DFT results

Q: What does transition-state theory on r2SCAN+rVV10 give for the reaction Si-CH3 + H2 → Si-H + CH4 of one molecule with one Si-CH3 bond in hydrogenated amorphous silicon carbonitride (SiCN:H) with 39% H (modelled as Si36N22C28H54) (at one 1.85 Å bond picked for a low product, with the attacked Si bonded to 2 N and 2 C, and the leaving C to 3 H and 1 Si at angles of 108°, 110° and 114° to the bond) (remark: not checked against measurements; the glass is a bond-switching model; other bonds change too; no tunnelling or back reaction)?
A: The log10 of the prefactor in s⁻¹ (including the zero-point term, 900 °C) is 10.2.

Q: What does harmonic transition-state theory on optB88-vdW//rev-vdW-DF2 give for the reaction Ni(iPr-amd)* → Ni(CH3CH(CH3)NC(CH2)NCH(CH3)CH3)* + H* on Si-terminated NiSi2(111) (iPr-amd: N,N'-diisopropylacetamidinate) (remark: the same calculation in rev-vdW-DF2 missed its lab check on barriers; the barrier may be too low, as DFT didn't follow the whole path)?
A: The log10 of the forward rate constant in s⁻¹ (200 °C) is -1.2, the log10 of the forward rate constant in s⁻¹ (300 °C) is 1.2, the log10 of the forward rate constant in s⁻¹ (400 °C) is 2.9 and the log10 of the backward rate constant in s⁻¹ (300 °C, per site at unit coverages) is 6.9.

Q: What does r2SCAN with HSE06 band edges give for the Co interstitial in cubic MgO (Fm-3m, #225) (in the growth that favours it most, with chemical potentials relative to the elements of 0 eV for Co) (remark: a lower state may be missing; not checked against measurements)?
A: The formation energy with Fermi level at valence band top (charge +2) is 1.87 eV, the formation energy with Fermi level at valence band top (charge +1) is 4.47 eV, the formation energy with Fermi level at valence band top (charge 0) is 9.42 eV, the formation energy with Fermi level at valence band top (charge -1) is 15.67 eV and the formation energy with Fermi level in mid gap is 7.74 eV.

Q: What does r2SCAN-D4//ωB97X-D3(BJ) give for the dissociative attachment process e + BCl2I → I + BCl2⁻ in the gas phase (remark: not checked against measurements)?
A: The thermochemical threshold energy at 0 K is 2.20 eV.

Task: estimate the HSE06 on r2SCAN+rVV10 geometries result for the 8-formula-unit CaTiO3 perovskite supercell with 3 Sn substituted for Ti (one quasi-random cell, stress-free) (remark: not checked against measurements).
Answer: energy relative to 0.625 perovskite CaTiO3 + 0.375 perovskite CaSnO3 38.3 meV per formula unit

Q: What does HSE06//r2SCAN+rVV10 give for an α-cristobalite SiO2(101) surface carrying 4.9 fluorine atoms per nm² that has then adsorbed 4.9 HF per nm² (1.63 nm² cell) (remark: a rebuilt layer, which a real surface needn't reach)?
A: The highest occupied level of the slab's upper half (relative to vacuum) is -10.00 eV and the lowest unoccupied level of the slab's upper half (relative to vacuum) is -1.64 eV.

Task: estimate the PBEsol on rescaled r2SCAN geometries (VASP) result for Ge_As at the (111) extrinsic stacking fault in cubic GaAs (F-43m, #216) (charge -1, relative to its site in the bulk on the polar fault's lower-energy side) (remark: not checked against measurements; uncertain by about 0.005 eV from the potential step across the fault).
Answer: site energy (1.2 Å from the fault's middle towards the cation face, in cubic stacking) 0.012 eV, site energy (2.0 Å from the fault's middle towards the anion face, in hexagonal stacking) 0.017 eV and site energy (5.3 Å from the fault's middle towards the anion face, in cubic stacking) 0.009 eV

Task: estimate the r2SCAN-D4/SMD//B3LYP-D4 result for the aqueous cleavage of the Si-Si bond of Si(OSiH3)(SiH3)(OH)-SiH3 (a cluster model of silicon with oxygen) by HF (3 further explicit waters, etchant at 1 mol/L, associative path) (remark: this method missed its lab check).
Answer: Gibbs energy of the reactant complex relative to the separated reactants (25 °C) 15.8 kJ/mol, Gibbs energy of the intermediate relative to the separated reactants (adduct, 25 °C) 45.7 kJ/mol, Gibbs energy of the second transition state relative to the separated reactants (Si-Si breaks and 3 H transfers, 25 °C) 71.9 kJ/mol and Gibbs energy of the product complex relative to the separated reactants (25 °C) -107.2 kJ/mol

Task: estimate the optB86b-vdW result for a 5-layer stack of BN in Ab Bc Ab Ba Cb stacking (sites lettered from the bottom, anions in capitals) (remark: not checked against measurements).
Answer: mean electrostatic potential at layer 2's atoms minus layer 1's (from the bottom) 156.9 mV, mean electrostatic potential at layer 3's atoms minus layer 2's (from the bottom) -135.3 mV, mean electrostatic potential at layer 4's atoms minus layer 3's (from the bottom) -8.2 mV and mean electrostatic potential at layer 5's atoms minus layer 4's (from the bottom) -161.1 mV

Task: estimate the HISS result for a vacancy on the O sublattice complexed with a substitutional La impurity at the Hf site in m-HfO2 (on the O site with 3 Hf neighbours at a mean 2.08 Å, net spin 1 μB at charge 0 and 0 μB at charge -1) (remark: this method missed its lab check).
Answer: transition level above valence band (0/-1) 5.25 eV and transition level below conduction band (0/-1) 1.32 eV

Task: estimate the DFT (r2SCAN) result for hexagonal Ru (P6_3/mmc, #194) (in compression along [2-1-10], other stresses relaxed).
Answer: transverse strain (along [0001], at 0.8% compressive strain) 0.2 %, transverse strain (along [0001], at 2% compressive strain) 0.4 %, transverse strain (along [0001], at 4% compressive strain) 0.8 %, transverse strain (along [0001], at 6% compressive strain) 1.2 %, transverse strain (along [0001], at 8% compressive strain) 1.7 % and transverse strain (along [0001], at 10% compressive strain) 2.3 %

Task: estimate the DFT-PBEsol result for the Σ51 (551)[1-10] symmetric tilt grain boundary in CsCl-type RhAl (remark: not checked against measurements).
Answer: grain boundary energy 1.470 J/m²